{"compound": "NdPd6Pb", "space_group": "P4/mmm, no. 123", "method": "DFT (r2SCAN)", "ΔE_f [eV/atom]": -0.6}
{"compound": "RbAu2Sb", "space_group": "P6_222, no. 180", "method": "hybrid DFT (HSE06)", "ΔE_f [eV/atom]": -0.4}